{"formula": "amorphous oxide of In and Ga in the atomic ratio 3:1", "case": "O atom (neighbours Ga at 1.86 Å (which has 4 O), In at 2.23 Å (5 O), In at 2.26 Å (6 O), In at 2.59 Å (6 O); 2.4 Å from the defect) at an O vacancy (charge +2; the missing O was bonded to 3 In and 1 Ga; nearest metals In at 1.9 Å, In at 2.2 Å, Ga at 2.4 Å, In at 2.6 Å and In at 3.3 Å)", "xc": "LAK with a full core hole on r2SCAN geometries", "remark": "such values missed their lab check; a learned potential made the glass", "defect-induced shift of the same atom's O K-edge onset [eV]": -0.46, "shift of the intensity-weighted mean energy of the O K-edge absorption vs. the same atom with the defect absent [eV]": -0.67}
{"formula": "a-InGaZnO₄ model prepared by cooling at 270 K/ps", "case": "O atom (of a hydroxyl; neighbours Zn at 2.09 Å (which has 4 O), In at 2.28 Å (6 O), In at 2.52 Å (6 O); H at 0.977 Å; 0.98 Å from the defect) at interstitial H (charge +1; as a hydroxyl; nearest metals Zn at 2.4 Å, Zn at 2.6 Å, In at 2.7 Å, Ga at 3.0 Å and In at 3.0 Å)", "xc": "r2SCAN with a full core hole", "remark": "such values missed their lab check; a learned potential made the glass; includes a lasting rearrangement of the glass", "defect-induced shift of the same atom's O K-edge onset [eV]": 1.25, "shift of the intensity-weighted mean energy of the O K-edge absorption vs. the same atom with the defect absent [eV]": 0.58}
{"formula": "amorphous indium gallium zinc oxide with an atomic ratio of In:Ga:Zn = 2:3:1", "case": "O atom (neighbours Ga at 1.86 Å (which has 4 O), In at 2.13 Å (5 O), In at 2.14 Å (6 O); 3.25 Å from the defect) at an O vacancy (charge +2; the missing O was bonded to 2 In and 1 Ga; nearest metals In at 2.1 Å, In at 2.4 Å, Ga at 2.8 Å, Ga at 3.1 Å and Zn at 3.3 Å)", "xc": "LAK with a full core hole on r2SCAN geometries", "remark": "such values missed their lab check; a learned potential made the glass; includes a lasting rearrangement of the glass", "defect-induced shift of the same atom's O K-edge onset [eV]": -0.56, "shift of the intensity-weighted mean energy of the O K-edge absorption vs. the same atom with the defect absent [eV]": 0.27}
{"formula": "amorphous In-Ga oxide (In:Ga = 2:1)", "case": "O atom (neighbours Ga at 2.08 Å (which has 5 O), In at 2.17 Å (4 O), In at 2.25 Å (5 O), In at 2.32 Å (6 O); 3.05 Å from the defect) at an O vacancy (charge +2; the missing O was bonded to 3 In; nearest metals In at 2.3 Å, In at 2.6 Å, Ga at 2.9 Å, In at 3.3 Å and Ga at 3.4 Å)", "xc": "r2SCAN with half a core hole", "remark": "such values missed their lab check; a learned potential made the glass", "defect-induced shift of the same atom's O K-edge onset [eV]": -0.17, "shift of the intensity-weighted mean energy of the O K-edge absorption vs. the same atom with the defect absent [eV]": -0.35}
{"formula": "amorphous-phase Ga₂O₃", "case": "O atom (neighbours Ga at 1.82 Å (which has 4 O), Ga at 1.94 Å (5 O), Ga at 1.98 Å (6 O); 2.28 Å from the defect) at an O vacancy (charge +2; the missing O was bonded to 3 Ga; nearest metals Ga at 2.1 Å, Ga at 2.1 Å, Ga at 2.2 Å, Ga at 3.1 Å and Ga at 3.1 Å)", "xc": "r2SCAN with half a core hole", "remark": "such values missed their lab check; a learned potential made the glass", "defect-induced shift of the same atom's O K-edge onset [eV]": -0.45, "shift of the intensity-weighted mean energy of the O K-edge absorption vs. the same atom with the defect absent [eV]": -0.34}
{"formula": "amorphous indium gallium zinc oxide with an atomic ratio of In:Ga:Zn = 1:1:2", "case": "O atom (of a hydroxyl; neighbours Ga at 2.07 Å (which has 5 O), In at 2.12 Å (4 O); H at 0.979 Å; 0.98 Å from the defect) at interstitial H (charge +1; as a hydroxyl; nearest metals Ga at 2.5 Å, In at 2.6 Å, In at 2.7 Å, Ga at 2.9 Å and Zn at 3.0 Å)", "xc": "LAK with a full core hole on r2SCAN geometries", "remark": "such values missed their lab check; a learned potential made the glass", "defect-induced shift of the same atom's O K-edge onset [eV]": 2.12, "shift of the intensity-weighted mean energy of the O K-edge absorption vs. the same atom with the defect absent [eV]": 0.56}
{"formula": "amorphous indium gallium zinc oxide with an atomic ratio of In:Ga:Zn = 1:4:1", "case": "O atom (neighbours Ga at 1.84 Å (which has 4 O), Ga at 1.89 Å (5 O), Ga at 2.22 Å (5 O); 3.43 Å from the defect) at an O vacancy (charge 0; the missing O was bonded to 3 Ga; nearest metals Ga at 1.5 Å, Ga at 1.6 Å, Ga at 2.6 Å, Ga at 3.5 Å and Zn at 3.5 Å)", "xc": "r2SCAN with half a core hole", "remark": "such values missed their lab check; a learned potential made the glass", "defect-induced shift of the same atom's O K-edge onset [eV]": -0.71, "shift of the intensity-weighted mean energy of the O K-edge absorption vs. the same atom with the defect absent [eV]": -0.16}
{"formula": "amorphous oxide of In and Zn in the atomic ratio 1:5", "case": "O atom (of a hydroxyl; neighbours Zn at 1.99 Å (which has 4 O), Zn at 2.00 Å (4 O), Zn at 2.08 Å (4 O); H at 0.977 Å; 0.98 Å from the defect) at interstitial H (charge +1; as a hydroxyl; nearest metals Zn at 2.5 Å, Zn at 2.5 Å, Zn at 2.5 Å, Zn at 2.6 Å and Zn at 2.7 Å)", "xc": "r2SCAN with half a core hole", "remark": "such values missed their lab check; a learned potential made the glass", "defect-induced shift of the same atom's O K-edge onset [eV]": 2.60, "shift of the intensity-weighted mean energy of the O K-edge absorption vs. the same atom with the defect absent [eV]": 1.58}
{"formula": "amorphous oxide of In and Ga in the atomic ratio 1:5", "case": "O atom (of a hydroxyl; neighbours Ga at 1.85 Å (which has 4 O), In at 2.12 Å (6 O); H at 1.019 Å; 1.02 Å from the defect) at interstitial H (charge +1; as a hydroxyl; nearest metals Ga at 2.4 Å, Ga at 2.5 Å, In at 2.5 Å, Ga at 2.7 Å and Ga at 3.3 Å)", "xc": "r2SCAN with half a core hole", "remark": "such values missed their lab check; a learned potential made the glass", "defect-induced shift of the same atom's O K-edge onset [eV]": 1.40, "shift of the intensity-weighted mean energy of the O K-edge absorption vs. the same atom with the defect absent [eV]": 1.65}
{"formula": "amorphous oxide of Ga and Zn in the atomic ratio 5:1", "case": "O atom (of a hydroxyl; neighbours Ga at 1.91 Å (which has 4 O), Ga at 1.94 Å (5 O); H at 0.970 Å; 0.97 Å from the defect) at interstitial H (charge +1; as a hydroxyl; nearest metals Ga at 2.4 Å, Ga at 2.5 Å, Ga at 2.9 Å, Ga at 3.0 Å and Ga at 3.0 Å)", "xc": "r2SCAN with a full core hole", "remark": "such values missed their lab check; a learned potential made the glass", "defect-induced shift of the same atom's O K-edge onset [eV]": 1.69, "shift of the intensity-weighted mean energy of the O K-edge absorption vs. the same atom with the defect absent [eV]": 1.09}
{"formula": "amorphous In-Ga-Zn oxide (In:Ga:Zn = 1:3:6)", "case": "O atom (neighbours Ga at 1.92 Å (which has 4 O), Ga at 2.00 Å (4 O), Zn at 2.06 Å (4 O), Zn at 2.26 Å (4 O); 2.39 Å from the defect) at an O vacancy (charge +2; the missing O was bonded to 1 Ga and 3 Zn; nearest metals Ga at 2.0 Å, Zn at 2.1 Å, Zn at 2.7 Å, Zn at 2.8 Å and Ga at 3.4 Å)", "xc": "r2SCAN with a full core hole", "remark": "such values missed their lab check; a learned potential made the glass", "defect-induced shift of the same atom's O K-edge onset [eV]": 0.30, "shift of the intensity-weighted mean energy of the O K-edge absorption vs. the same atom with the defect absent [eV]": -0.28}
{"formula": "amorphous Ga-Zn oxide (Ga:Zn = 2:1)", "case": "O atom (neighbours Ga at 1.84 Å (which has 3 O), Zn at 1.86 Å (3 O), Zn at 1.93 Å (4 O); 2.34 Å from the defect) at an O vacancy (charge 0; the missing O was bonded to 2 Ga and 1 Zn; nearest metals Ga at 1.5 Å, Ga at 1.6 Å, Zn at 2.4 Å, Zn at 3.1 Å and Ga at 3.2 Å)", "xc": "LAK with a full core hole on r2SCAN geometries", "remark": "such values missed their lab check; a learned potential made the glass", "defect-induced shift of the same atom's O K-edge onset [eV]": -0.19, "shift of the intensity-weighted mean energy of the O K-edge absorption vs. the same atom with the defect absent [eV]": -0.02}
{"formula": "amorphous In-Ga oxide (In:Ga = 1:2)", "case": "O atom (of a hydroxyl; neighbours Ga at 1.88 Å (which has 4 O), Ga at 1.91 Å (5 O); H at 0.984 Å; 0.98 Å from the defect) at interstitial H (charge +1; as a hydroxyl; nearest metals Ga at 2.6 Å, Ga at 2.6 Å, Ga at 2.7 Å, Ga at 3.1 Å and In at 3.3 Å)", "xc": "r2SCAN with a full core hole", "remark": "such values missed their lab check; a learned potential made the glass; includes a lasting rearrangement of the glass", "defect-induced shift of the same atom's O K-edge onset [eV]": 1.73, "shift of the intensity-weighted mean energy of the O K-edge absorption vs. the same atom with the defect absent [eV]": 1.18}
{"formula": "amorphous In-Ga-Zn oxide (In:Ga:Zn = 3:2:1)", "case": "O atom (neighbours Ga at 1.84 Å (which has 4 O), Zn at 2.14 Å (6 O), In at 2.27 Å (5 O), In at 2.31 Å (6 O); 3.29 Å from the defect) at an O vacancy (charge +2; the missing O was bonded to 2 In, 1 Ga and 1 Zn; nearest metals Zn at 2.5 Å, In at 2.8 Å, Ga at 2.8 Å, In at 3.3 Å and In at 3.5 Å)", "xc": "LAK with a full core hole on r2SCAN geometries", "remark": "such values missed their lab check; a learned potential made the glass; includes a lasting rearrangement of the glass", "defect-induced shift of the same atom's O K-edge onset [eV]": -0.28, "shift of the intensity-weighted mean energy of the O K-edge absorption vs. the same atom with the defect absent [eV]": 0.12}
{"formula": "amorphous oxide of In and Zn in the atomic ratio 1:2", "case": "O atom (neighbours Zn at 1.93 Å (which has 3 O), Zn at 2.01 Å (4 O), In at 2.18 Å (6 O), In at 2.20 Å (5 O); 2.59 Å from the defect) at an O vacancy (charge +2; the missing O was bonded to 3 In and 1 Zn; nearest metals In at 2.2 Å, Zn at 2.2 Å, In at 2.5 Å, In at 2.5 Å and Zn at 3.2 Å)", "xc": "r2SCAN with a full core hole", "remark": "such values missed their lab check; a learned potential made the glass; includes a lasting rearrangement of the glass", "defect-induced shift of the same atom's O K-edge onset [eV]": -0.37, "shift of the intensity-weighted mean energy of the O K-edge absorption vs. the same atom with the defect absent [eV]": -0.07}
{"formula": "amorphous oxide of In and Zn in the atomic ratio 2:1", "case": "O atom (neighbours In at 2.04 Å (which has 4 O), In at 2.10 Å (5 O), In at 2.34 Å (5 O), In at 2.47 Å (6 O); 2.39 Å from the defect) at an O vacancy (charge +2; the missing O was bonded to 3 In and 1 Zn; nearest metals In at 2.3 Å, In at 2.3 Å, In at 2.6 Å, Zn at 2.7 Å and In at 3.3 Å)", "xc": "r2SCAN with a full core hole", "remark": "such values missed their lab check; a learned potential made the glass; includes a lasting rearrangement of the glass", "defect-induced shift of the same atom's O K-edge onset [eV]": -0.14, "shift of the intensity-weighted mean energy of the O K-edge absorption vs. the same atom with the defect absent [eV]": -0.25}
{"formula": "amorphous Ga-Zn oxide (Ga:Zn = 1:1)", "case": "O atom (neighbours Zn at 1.89 Å (which has 3 O), Zn at 1.91 Å (3 O), Zn at 1.95 Å (4 O), Zn at 2.13 Å (4 O); 2.73 Å from the defect) at an O vacancy (charge +2; the missing O was bonded to 1 Ga and 2 Zn; nearest metals Ga at 2.3 Å, Zn at 2.4 Å, Zn at 2.9 Å, Ga at 2.9 Å and Ga at 3.1 Å)", "xc": "r2SCAN with half a core hole", "remark": "such values missed their lab check; a learned potential made the glass", "defect-induced shift of the same atom's O K-edge onset [eV]": -0.12, "shift of the intensity-weighted mean energy of the O K-edge absorption vs. the same atom with the defect absent [eV]": -0.11}
{"formula": "amorphous In-Ga-Zn oxide (In:Ga:Zn = 10:1:1)", "case": "O atom (neighbours In at 2.05 Å (which has 4 O), Zn at 2.08 Å (5 O), In at 2.20 Å (6 O), In at 2.26 Å (6 O); 1.77 Å from the defect) at an O vacancy (charge +2; the missing O was bonded to 4 In; nearest metals In at 2.0 Å, In at 2.2 Å, In at 2.3 Å, In at 2.3 Å and Ga at 3.4 Å)", "xc": "LAK with a full core hole on r2SCAN geometries", "remark": "such values missed their lab check; a learned potential made the glass", "defect-induced shift of the same atom's O K-edge onset [eV]": -0.39, "shift of the intensity-weighted mean energy of the O K-edge absorption vs. the same atom with the defect absent [eV]": -0.26}